Computed values

[r²SCAN] Mn diffusion along the symmetric tilt grain boundary of hcp Ru with boundary plane (10-11) and tilt axis [1-210] (remark: this method missed its lab check): energy of the segregated solute minus that at its most stable site in bulk Ru = -0.24 eV